Computed values

TiRhSi2 (Pnma) | r²SCAN | orbital-resolved DOS at EF for Ti 3d (eV⁻¹ per Ti atom): 1.24 | orbital-resolved DOS at EF for Rh 4d (eV⁻¹ per Rh atom): 0.25 | orbital-resolved DOS at EF for Si 3p (eV⁻¹ per Si atom): 0.10
Ca3Np2PuN6 (C2/m) | r²SCAN | orbital-resolved DOS at EF for Ca 3d (eV⁻¹ per Ca atom): 0.11 | orbital-resolved DOS at EF for Np 6d (eV⁻¹ per Np atom): 0.12 | orbital-resolved DOS at EF for Np 5f (eV⁻¹ per Np atom): 0.92 | orbital-resolved DOS at EF for Pu 6d (eV⁻¹ per Pu atom): 0.16 | orbital-resolved DOS at EF for Pu 5f (eV⁻¹ per Pu atom): 0.80 | orbital-resolved DOS at EF for N 2p (eV⁻¹ per N atom): 0.043
YAu2Ge2 (I4/mmm) | r²SCAN | orbital-resolved DOS at EF for Y 4d (eV⁻¹ per Y atom): 0.41 | orbital-resolved DOS at EF for Au 5d (eV⁻¹ per Au atom): 0.075 | orbital-resolved DOS at EF for Ge 4s (eV⁻¹ per Ge atom): 0.034 | orbital-resolved DOS at EF for Ge 4p (eV⁻¹ per Ge atom): 0.22
Sr2La2MgRu3O12 (P1) | r²SCAN | orbital-resolved DOS at EF for Sr 4d (eV⁻¹ per Sr atom): 0.007 | orbital-resolved DOS at EF for La 5d (eV⁻¹ per La atom): 0.014 | orbital-resolved DOS at EF for La 4f (eV⁻¹ per La atom): 0.005 | orbital-resolved DOS at EF for Ru 4d (eV⁻¹ per Ru atom): 0.25 | orbital-resolved DOS at EF for O 2p (eV⁻¹ per O atom): 0.027
Cu2CoCl5 (Cm) | r2SCAN+U+rVV10 | orbital-resolved DOS at EF for Cu 3d (eV⁻¹ per Cu atom): 0.083 | orbital-resolved DOS at EF for Co 3d (eV⁻¹ per Co atom): 0.002 | orbital-resolved DOS at EF for Cl 3p (eV⁻¹ per Cl atom): 0.015
Sc6AuGa5 (Cmmm) | r²SCAN | orbital-resolved DOS at EF for Sc 3d (eV⁻¹ per Sc atom): 0.85 | orbital-resolved DOS at EF for Au 5d (eV⁻¹ per Au atom): 0.27 | orbital-resolved DOS at EF for Ga 4s (eV⁻¹ per Ga atom): 0.032 | orbital-resolved DOS at EF for Ga 4p (eV⁻¹ per Ga atom): 0.22
Ca3CuIn3Sn2 (P-62m) | r²SCAN | orbital-resolved DOS at EF for Ca 3d (eV⁻¹ per Ca atom): 0.17 | orbital-resolved DOS at EF for Cu 3d (eV⁻¹ per Cu atom): 0.067 | orbital-resolved DOS at EF for In 5s (eV⁻¹ per In atom): 0.073 | orbital-resolved DOS at EF for In 5p (eV⁻¹ per In atom): 0.20 | orbital-resolved DOS at EF for Sn 5s (eV⁻¹ per Sn atom): 0.027 | orbital-resolved DOS at EF for Sn 5p (eV⁻¹ per Sn atom): 0.24
Sc6Pd2S (P21/c) | r²SCAN | orbital-resolved DOS at EF for Sc 3d (eV⁻¹ per Sc atom): 1.09 | orbital-resolved DOS at EF for Pd 4d (eV⁻¹ per Pd atom): 0.14 | orbital-resolved DOS at EF for S 3p (eV⁻¹ per S atom): 0.040
Er4RhIn (F-43m) | r²SCAN | orbital-resolved DOS at EF for Er 5d (eV⁻¹ per Er atom): 0.46 | orbital-resolved DOS at EF for Rh 4d (eV⁻¹ per Rh atom): 0.12 | orbital-resolved DOS at EF for In 5s (eV⁻¹ per In atom): 0.007 | orbital-resolved DOS at EF for In 5p (eV⁻¹ per In atom): 0.20
Sr2Pd2Cu (Immm) | r²SCAN | orbital-resolved DOS at EF for Sr 4d (eV⁻¹ per Sr atom): 0.29 | orbital-resolved DOS at EF for Pd 4d (eV⁻¹ per Pd atom): 0.11 | orbital-resolved DOS at EF for Cu 3d (eV⁻¹ per Cu atom): 0.083
Fe5Pt6Zn (C2/m) | r²SCAN | orbital-resolved DOS at EF for Fe 3d (eV⁻¹ per Fe atom): 0.53 | orbital-resolved DOS at EF for Pt 5d (eV⁻¹ per Pt atom): 0.18 | orbital-resolved DOS at EF for Zn 3d (eV⁻¹ per Zn atom): 0.011
Pt5Zn2Sn (Pbam) | r²SCAN | orbital-resolved DOS at EF for Pt 5d (eV⁻¹ per Pt atom): 0.16 | orbital-resolved DOS at EF for Zn 3d (eV⁻¹ per Zn atom): 0.004 | orbital-resolved DOS at EF for Sn 5s (eV⁻¹ per Sn atom): 0.018 | orbital-resolved DOS at EF for Sn 5p (eV⁻¹ per Sn atom): 0.16